crystal; case; theory; remark; ¹⁷O quadrupolar coupling constant C_Q [MHz]
non-crystalline InGaZnO4 formed by cooling at 270 kelvin per picosecond; "O atom (bonded to 1 In and 2 Ga; 3.71 Å from the defect) at an O vacancy holding one H (charge +1; as H on metal; the missing O was bonded to 1 In, 1 Ga and 2 Zn; nearest metals Ga at 1.9 Å, Zn at 2.4 Å, Zn at 2.5 Å, In at 2.8 Å and Ga at 3.3 Å)"; HSE06 on r2SCAN geometries; "such values missed their lab check; a learned potential made the glass"; 5.72